DFT results

We ran HSE06+BSE on HfO2 [Pca21] (-3% uniaxial strain along [010], other dimensions held) and found that its refractive index n at 589 nm with electron-hole interaction is 2.255. When unstrained HfO2 (phase not stated) is measured, the refractive index is 1.95 (infrared).
We ran HSE06+BSE on orthorhombic zinc germanium dinitride [Pna21] ((001) plane strained biaxially by +2.25%, remaining dimensions unchanged) and found that its refractive index n at 589 nm with electron-hole interaction is 2.531. Measurements on ZnGeN2 (Pna21) find a refractive index of 2.34 (film, at 632.8 nm, in the basal plane, TM guided mode, assumed to be n_y).
We ran HSE06+BSE on HP1-SiS2 [P21/c] (at 4 GPa) and found that its refractive index n at 589 nm with electron-hole interaction is 2.459.
When tetragonal Ag1 Al1 Se4 Si1 [I-4] (+2% strain along the [001] axis, no transverse cell relaxation) is calculated with HSE06+BSE, the refractive index n at 589 nm with electron-hole interaction is 2.831.
When trigonal Mg1 O6 Zn5 [P-3m1] (uniaxially strained by -0.5% along [0001]) is calculated with HSE06+BSE, the refractive index n at 589 nm with electron-hole interaction is 2.096.
We ran HSE06+BSE on HfSn2O6 [Cm] and found that its refractive index n at 589 nm with electron-hole interaction is 2.013.
We ran HSE06+BSE on orthorhombic Ge1 O4 Si1 [Cmmm] ((010) plane strained biaxially by +1.6%, remaining dimensions unchanged) and found that its refractive index n at 589 nm with electron-hole interaction is 1.962.
We ran HSE06+BSE on diamond (carbon) (uniaxially strained by -1.2% along [111]) and found that its refractive index n at 589 nm with electron-hole interaction is 2.512. Experiment gives unstrained C (diamond, Fd-3m) a refractive index of 2.417 (average index).
When BaGeO3 [R-3] is calculated with HSE06+BSE, the refractive index n at 589 nm with electron-hole interaction is 2.077. Experimentally, BaGeO3 (hexagonal) has a refractive index of 1.678 (at 589 nm, least principal value).
We ran HSE06+BSE on monoclinic As1 N6 P1 Zn4 [Cm] ((010) plane strained biaxially by +2%, remaining dimensions unchanged) and found that its refractive index n at 589 nm with electron-hole interaction is 2.437.
We ran HSE06+BSE on orthorhombic O8 Pb1 Si2 Sn1 [Cmm2] (lattice fixed to that of SnGeSi2O8) and found that its refractive index n at 589 nm with electron-hole interaction is 1.979.
When trigonal Al1 In1 N3 Sc1 [P3m1] (at 2 GPa) is calculated with HSE06+BSE, the refractive index n at 589 nm with electron-hole interaction is 2.784.
When ilmenite-type zinc tin trioxide [R-3] is calculated with HSE06+BSE, the refractive index n at 589 nm with electron-hole interaction is 2.131.
We ran HSE06+BSE on rhombohedral strontium tin oxide (SrSnO3) [R-3c] and found that its refractive index n at 589 nm with electron-hole interaction is 2.070.